DFT results

We ran transition-state theory on optB88-vdW//r2SCAN+rVV10 on the reaction PCl3 → PCl2* + Cl* on amorphous Al2O3 with 7.2 OH/nm² (1.11 nm² periodic slab, gas held at 10 Pa) (remark: r2SCAN+rVV10 missed its lab check on sticking probabilities; a lower path may exist; includes a surface proton's move; one patch of a glass that a learned potential made; other bonds change too; the product can fall back, so it assumes a further step that takes 1 s; the slab has a lower form; with estimated vibrations) and found that its log10 of the net rate per site in s⁻¹, ignoring competing reactions (150 °C) is -3.9, its log10 of the net rate per site in s⁻¹, ignoring competing reactions (250 °C) is -3.6, its log10 of the net rate per site in s⁻¹, ignoring competing reactions (350 °C) is -4.8 and its log10 of the net rate per site in s⁻¹, ignoring competing reactions (450 °C) is -5.9.
We ran transition-state theory on optB88-vdW//r2SCAN+rVV10 on the reaction O-H* + Hf(MeCp)2Me2 → O-Hf(MeCp)Me2* + MeCpH (Hf(MeCp)2Me2 = dimethylbis(methylcyclopentadienyl)hafnium) on methylated a-SiO2 representing SiOCH, with surface densities of 2.8 nm⁻² for Si-CH3 and 1.4 nm⁻² for OH (1.45 nm² periodic slab, gas held at 10 Pa) (remark: r2SCAN+rVV10 missed its lab check on sticking probabilities; one patch of a glass that a learned potential made; the slab may have a lower form; with estimated vibrations) and found that its log10 of the net rate per site in s⁻¹, ignoring competing reactions (150 °C) is -5.1, its log10 of the net rate per site in s⁻¹, ignoring competing reactions (250 °C) is -4.6, its log10 of the net rate per site in s⁻¹, ignoring competing reactions (350 °C) is -4.3 and its log10 of the net rate per site in s⁻¹, ignoring competing reactions (450 °C) is -4.0.
When the reaction ZrCl4 → ZrCl3* + Cl* at a full inhibitor layer of butanethiol (bound by BuSH → C4H9S* + ½ H2; 5.6 per nm²), less one molecule per cell, on clean TiN(100) surface (1.78 nm² periodic slab, gas held at 10 Pa) is calculated with transition-state theory on r2SCAN+rVV10 (remark: not checked against measurements; an unconfirmed saddle; its electronic state is in doubt; other bonds change too; the inhibitors move aside, over an unknown barrier; the reference layer relaxed to a lower form; with estimated vibrations), the log10 of the net rate per site in s⁻¹, ignoring competing reactions (150 °C) is -10.8, the log10 of the net rate per site in s⁻¹, ignoring competing reactions (250 °C) is -9.0 and the log10 of the net rate per site in s⁻¹, ignoring competing reactions (350 °C) is -8.1.
We ran transition-state theory on optB88-vdW//r2SCAN+rVV10 on the reaction HfCp2Cl2 → Hf(C5H5)2Cl* + Cl* (HfCp2Cl2 = dichlorobis(cyclopentadienyl)hafnium) on amorphous Ta2O5 with 4.7 OH per nm² (1.27 nm² cell, gas at 10 Pa) (remark: r2SCAN+rVV10 missed its lab check on sticking probabilities; one patch of a glass that a learned potential made; the product can fall back, so it assumes a further step that takes 1 s; the slab has a lower form) and found that its log10 of the net rate per site in s⁻¹, ignoring competing reactions (150 °C) is -1.2, its log10 of the net rate per site in s⁻¹, ignoring competing reactions (250 °C) is -1.4, its log10 of the net rate per site in s⁻¹, ignoring competing reactions (350 °C) is -3.2 and its log10 of the net rate per site in s⁻¹, ignoring competing reactions (450 °C) is -4.8.
When the reaction HfCl4 → HfCl3* + Cl* at a full inhibitor layer of hexafluoroacetylacetone (enol) (bound by Hhfac → C5HO2F6* + ½ H2; 2.5 per nm²) on bare Ru(0001) slab (1.57 nm² periodic slab, gas held at 10 Pa) is calculated with transition-state theory on optB88-vdW//r2SCAN+rVV10 (remark: not checked against measurements; from a constrained structure, not a true saddle; the inhibitors move aside, over an unknown barrier; the product can fall back, so it assumes a further step that takes 1 s; the top may be a constrained point on the way into the layer; with estimated vibrations), the log10 of the net rate per site in s⁻¹, ignoring competing reactions (150 °C) is -8.2, the log10 of the net rate per site in s⁻¹, ignoring competing reactions (250 °C) is -9.2 and the log10 of the net rate per site in s⁻¹, ignoring competing reactions (350 °C) is -9.8.
We ran transition-state theory on HSE06-D3(BJ)//r2SCAN+rVV10 on the reaction N-H* + HfCp(NMe2)3 → N-Hf(C5H5)(NMe2)2* + HNMe2 (HfCp(NMe2)3 = (cyclopentadienyl)tris(dimethylamido)hafnium) on a-Si3N4 with 4.3 F/nm² and 4.3 NH/nm² (1.16 nm² periodic slab, gas held at 10 Pa) (remark: r2SCAN+rVV10 missed its lab check on sticking probabilities; crowded by its periodic images; its edge-sharing tetrahedra may be unusually reactive; one patch of a glass that a learned potential made; other bonds change too; the adsorbed molecule has a nearly broken bond; the slab has a lower form) and found that its log10 of the net rate per site in s⁻¹, ignoring competing reactions (150 °C) is 0.1, its log10 of the net rate per site in s⁻¹, ignoring competing reactions (250 °C) is -1.1, its log10 of the net rate per site in s⁻¹, ignoring competing reactions (350 °C) is -1.8 and its log10 of the net rate per site in s⁻¹, ignoring competing reactions (450 °C) is -2.4.
We ran transition-state theory on rev-vdW-DF2//r2SCAN+rVV10 on the reaction MoO2Cl2 → MoO2Cl* + Cl* at a full inhibitor layer of (dimethylamino)trimethylsilane (bound by SiMe3(NMe2) → SiC5H14N* + ½ H2; 2.0 per nm²), less one molecule per cell, on bare Co(0001) slab (1.47 nm² periodic slab, gas held at 10 Pa) (remark: not checked against measurements; an upper limit; with estimated vibrations) and found that its log10 of the net rate per site in s⁻¹, ignoring competing reactions (250 °C) is 4.2, its log10 of the net rate per site in s⁻¹, ignoring competing reactions (400 °C) is 4.2 and its log10 of the net rate per site in s⁻¹, ignoring competing reactions (550 °C) is 4.0.
We ran transition-state theory on optB88-vdW//r2SCAN+rVV10 on the reaction O-H* + HfCp2Me2 → O-Hf(C5H5)2Me* + CH4 (HfCp2Me2 = bis(cyclopentadienyl)dimethylhafnium) on amorphous TiO2 with 4.1 OH/nm² (1.46 nm² periodic slab, gas held at 10 Pa) (remark: r2SCAN+rVV10 missed its lab check on sticking probabilities; one patch of a glass that a learned potential made) and found that its log10 of the net rate per site in s⁻¹, ignoring competing reactions (150 °C) is 4.1, its log10 of the net rate per site in s⁻¹, ignoring competing reactions (250 °C) is 4.1, its log10 of the net rate per site in s⁻¹, ignoring competing reactions (350 °C) is 4.0 and its log10 of the net rate per site in s⁻¹, ignoring competing reactions (450 °C) is 3.8.